{"compound": "Pt₂In₃", "space_group": "P3̄m1", "system": "substitutional Sc on the Pt site, 1 in 12", "method": "DFT (PBEsol)", "N(E) within ~0.4 eV of E_F [states/eV per atom]": 0.308}
{"compound": "ScNbSi", "space_group": "P4/nmm", "system": "neutral Nb-on-Sc antisite, 24-atom cell", "method": "r2SCAN meta-GGA", "mean outward NN displacement Δr around the defect [angstrom]": -0.056, "largest displacement of a host atom [angstrom]": 0.066}
{"compound": "Sc₃Si₅", "space_group": "P6̄2m", "method": "PET-OMAD-S (machine-learned potential)", "Voigt–Reuss–Hill shear modulus [GPa]": 75.41, "isotropic Young's modulus in the Voigt–Reuss–Hill (VRH) scheme [GPa]": 181.2, "C11 [GPa]": 202.6, "C12 [GPa]": 49.25, "C13 [GPa]": 55.64, "C33 [GPa]": 183.4}
{"compound": "HgZn₂Te₃(010) surface", "space_group": "Imm2", "system": "19.7 Å film", "method": "r2SCAN meta-GGA", "calculated band gap E_g [eV]": 1.20}